DFT results

MgO (space group Fm-3m), N on O's site next to a vacancy of Mg, charge +1, spin 1, about Cs symmetry, nucleus: Mg with 6 O at 2.03 to 2.26 Å, 2.81 Å from the atom with the most spin, mean of 2 alike by PBEsol on HSE06 geometries (remark: the isotropic part lacks core polarization) -> ²⁵Mg isotropic hyperfine coupling constant -1.50 MHz, axial component b of the ²⁵Mg hyperfine tensor (A∥ = A_iso + 2b) -0.29 MHz
HfZrO4 (space group Pc), La on Hf's site next to Mg on Hf's site, polar orthorhombic phase, Hf and Zr in alternate (001) planes, charge 0, spin 1/2, about C1 symmetry, nucleus: Mg with 6 O at 2.00 to 2.27 Å, part of the defect, 3.09 Å from the atom with the most spin by r2SCAN on HSE06 geometries (remark: a lower, rearranged state exists; the isotropic part lacks core polarization) -> ²⁵Mg isotropic hyperfine coupling constant 0.26 MHz, axial component b of the ²⁵Mg hyperfine tensor (A∥ = A_iso + 2b) -0.11 MHz
rutile TiO2 (space group P42/mnm), Mg on Ti's site next to Mg on Ti's site, charge -1, spin 1/2, about C1 symmetry, nucleus: Mg with 6 O at 1.90 to 2.07 Å, part of the defect, 2.07 Å from the atom with the most spin by DD-PBE0 on HSE06 geometries (remark: this charge is never the stable one; the isotropic part lacks core polarization) -> ²⁵Mg isotropic hyperfine coupling constant 1.61 MHz, axial component b of the ²⁵Mg hyperfine tensor (A∥ = A_iso + 2b) -0.24 MHz
4H-SiC (space group P63mc, no. 186), boron incorporated on the silicon sublattice complexed with magnesium incorporated on the silicon sublattice, 4H polytype, charge 0, spin 3/2, on the quasi-cubic site of Si and the quasi-cubic site of Si, about C1 symmetry, nucleus: Mg with 4 C at 2.12 to 2.16 Å, part of the defect, 2.12 Å from the atom with the most spin by DD-PBE0 on HSE06 geometries (remark: the ground state is unsure; the isotropic part lacks core polarization) -> ²⁵Mg isotropic hyperfine coupling constant 5.70 MHz, axial component b of the ²⁵Mg hyperfine tensor (A∥ = A_iso + 2b) -0.36 MHz